Computed values

In the lab, undoped CsAgTeS3 (β-KAgTeS3 type) shows a band gap of 2.4 eV. DFT-HSE06 gives Sb_{S} (site 3 of 3) in CsAgTeS₃ (P2₁/c) (1-in-12 replacement) (remark: doubtful: a hybrid seldom loses a moment, so this one has probably kept a false state from its start) a theoretical largest gap near EF of 1.649 eV, a theoretical HOMO-LUMO gap of 0.000 eV, a total magnetization of the cell of 0.000 μ_B and a largest atomic spin magnetic moment of 0.001 μ_B.

DFT (LDA) predicts that YBiO₄ (010) (C2/c) (16.6 Å slab) has an electron affinity (EA) of 6.43 eV.

DFT-HSE06 predicts that FrLuSe₂ (112̄0) (R3̄m) (8.2 Å slab) has a theoretical bandgap of 2.72 eV.

r2SCAN+SOC gives La₂NBi (100) (P4/nmm) (4.8 Å slab) an electron affinity (EA) of 2.29 eV.

DFT (LDA) predicts that In5CP2N2 (C2/m) has a theoretical bandgap of 0.00 eV.

DFT-r2SCAN gives lead scandium tantalate (Pb₂ScTaO₆) (Pmm2) an a-axis length of 4.025 Å, a cell parameter along the b axis of 8.141 Å and a cell parameter along the c axis of 4.216 Å.

DFT-PBEsol gives neutral Sb_{Ga} (site 4 of 4) in ordered In₀.₅Ga₀.₅As₀.₃₇₅Sb₀.₆₂₅ (P1) (supercell size: 32 atoms, reference: pure elements) (remark: doubtful) a formation enthalpy of 1.47 eV.

EAM (force field) gives TiAl₂Cu₂ (R3̄m) a highest Γ-point phonon frequency of the simulation cell of 252.0 1/cm.